Computed values

[HISS] VPt2S6 (R-3), spins alternating (10-10) planes (remark: doubtful: it includes the strain energy of another functional's geometry): energy relative to the ferromagnetically initialized configuration = -136.8 meV per V atom
[TM] Pt₂VS₂Se₄ (P3̄m1, no. 164), ferromagnetic (0001) sheets with alternating magnetization (remark: doubtful: it includes the strain energy of another functional's geometry): energy relative to the ferromagnetically initialized configuration = -0.79 meV per V atom
[LDA] V₂ZrSe₄Te₂ (P3m1, no. 156), spin-paired calculation (remark: doubtful: it includes the strain energy of another functional's geometry): energy relative to the ferromagnetically initialized configuration = -12.69 meV per V atom
[PBEsol+U] Nb₂VAlO₈ (Cm, no. 8), spin-paired calculation (remark: doubtful: it includes the strain energy of another functional's geometry): energy relative to the ferromagnetically initialized configuration = 1525 meV per V atom
[r2SCAN] VCaRbI₂Cl₄ (C2, no. 5), ferromagnetic (001) sheets with alternating magnetization (remark: doubtful: it includes the strain energy of another functional's geometry): energy relative to the ferromagnetically initialized configuration = -0.69 meV per V atom
[SOGGA] Sc2V2O7 (C2/m), no spin: energy relative to the ferromagnetically initialized configuration = 208.9 meV per V atom
[LDA] PtVS₃Se (P3m1, no. 156), spin-paired calculation (remark: doubtful: it includes the strain energy of another functional's geometry): energy relative to the ferromagnetically initialized configuration = 0.96 meV per V atom
[PBEsol+SOC] V2SnO6 (P-31m), spins alternating (0001) planes (remark: doubtful: it includes the strain energy of another functional's geometry): energy relative to the ferromagnetically initialized configuration = 7.81 meV per V atom
[r2SCAN+D3(BJ)] HfVSnS6 (P3m1), no spin (remark: doubtful: it includes the strain energy of another functional's geometry): energy relative to the ferromagnetically initialized configuration = 304.1 meV per V atom
[MS-PBEl] 1T-VTe2 (P-3m1), no spin (remark: doubtful: it includes the strain energy of another functional's geometry): energy relative to the ferromagnetically initialized configuration = 174.6 meV per V atom
[HSE06+D3(BJ)] Pt₂V₂Se₇Te (P3m1, no. 156), ferromagnetic (101̄0) sheets with alternating magnetization (remark: doubtful: it includes the strain energy of another functional's geometry): energy relative to the ferromagnetically initialized configuration = -2.47 meV per V atom
[r2SCAN+D3(BJ)] VSeS (Pm, no. 6), spin-paired calculation (remark: doubtful: it includes the strain energy of another functional's geometry): energy relative to the ferromagnetically initialized configuration = 94.97 meV per V atom
[MS-B86bl] NbV2Se4Te2 (P3m1), spins alternating (11-20) planes (remark: doubtful: it includes the strain energy of another functional's geometry): energy relative to the ferromagnetically initialized configuration = 118.6 meV per V atom
[r2SCAN+D3(BJ)] VW₂S₄Se₂ (P3m1, no. 156), ferromagnetic (101̄0) sheets with alternating magnetization (remark: doubtful: it includes the strain energy of another functional's geometry): energy relative to the ferromagnetically initialized configuration = 100.4 meV per V atom
[r2SCAN] HfV2SnS8 (P2/m), no spin (remark: doubtful: it includes the strain energy of another functional's geometry): energy relative to the ferromagnetically initialized configuration = 269.5 meV per V atom
[rev-vdW-DF2] HfVPt2Se8 (P2/m), no spin (remark: doubtful: it includes the strain energy of another functional's geometry): energy relative to the ferromagnetically initialized configuration = 142.7 meV per V atom
[LDA] VBr₃ (C2/m, no. 12), ferromagnetic (001) sheets with alternating magnetization (remark: doubtful: it includes the strain energy of another functional's geometry): energy relative to the ferromagnetically initialized configuration = 8.85 meV per V atom
[mBEEF] K2VBr6 (Fm-3m), spins alternating (111) planes (remark: doubtful: it includes the strain energy of another functional's geometry): energy relative to the ferromagnetically initialized configuration = -75.67 meV per V atom
[r2SCAN] VSnF₅ (Immm, no. 71), ferromagnetic (110) sheets with alternating magnetization (remark: doubtful: the cells may be in different spin or electronic states, so their differences needn't come from the stated change): energy relative to the ferromagnetically initialized configuration = -43.08 meV per V atom
[LDA] VOBr₂ (Immm, no. 71), ferromagnetic (001) sheets with alternating magnetization (remark: doubtful: it includes the strain energy of another functional's geometry): energy relative to the ferromagnetically initialized configuration = 4.22 meV per V atom